Simulation summary

Crystal & Symmetry & Case & Functional & Result \\
\hline
Cs₇Ca₂H₁₁ & C2/m & - & an estimate of Ce³⁺'s light (r2SCAN+U ΔSCF and a learned potential's force constants, scaled to measurement) & predicted energy of the 5d–4f luminescence of Ce³⁺ 1.79 eV \\
Lu₂Mg₃O₆ & Fddd & ion: Cu, by: interstitial, directions: 1 & r2SCAN (on a learned potential's structures, which DFT didn't relax again where its forces were small, with any size correction from that potential's own relaxations) & diffusion barrier of interstitial copper along the most favourable path 4.06 eV \\
NASICON-type Na₄Zr₂Si₃O₁₂ & - & element: Na & r2SCAN meta-GGA & E_bind (least tightly bound Na atom) 4.64 eV; Na extraction potential at the weakest-binding occupied site 4.64 V; effective volume of the most weakly bound Na atom -0.9 Å³; net magnetic moment of the cell with one Na atom removed relative to the pristine cell 0.93 Bohr magnetons; onset potential for sodium extraction 4.64 V \\
Pb₂TeO₆ & P312 & - & HSE06 hybrid DFT & computed band gap 2.2 eV \\
KCr₄S₈ & R-3m & - & r2SCAN meta-GGA & shear modulus of elasticity 13 GPa; E-modulus 34 GPa \\
Li₃Ag₁₄IBr₁₈ & Cm & - & r2SCAN meta-GGA & high-frequency dielectric constant ε∞ (r2SCAN) 4.13 \\
Ba₈Sr₇Y₉Al₈O₃₉N & Pm & site: Y1 & PBEsol, at the ground state's structure & estimated energy of the trivalent cerium 5d state below the bottom of the conduction band 0.71 eV \\
Tl₆Cd₂Br₃Cl₇ & Pm & - & r2SCAN+rVV10 & magnetic moment per atom 0.0 μ_B/atom \\